Q: What does PET-OMAD-S (machine-learned potential) give for Mg3Sb2 in P-3m1 (at 3 GPa) (remark: without LO-TO splitting)?
A: The highest-frequency Γ mode without LO–TO splitting is 261 cm⁻¹.

Q: What does HSE06@PBE give for ordered Cd$_{0.5}$Hg$_{0.5}$S in P$\bar{4}$m2, #115?
A: The calculated minimum direct band gap is 1.187 eV.

Task: estimate the MACE-MPA-0 (machine-learned potential) result for rutile RuO$_2$.
Answer: lowest zone-center optical phonon frequency (negative if imaginary) 136.2 cm⁻¹

Q: What does MACE-MPA-0 (machine-learned potential) give for BeCdSSe in P3m1, #156 (-1.5% isotropic strain within the (0001) plane)?
A: The cell volume per atom is 21.0 Å^3/atom.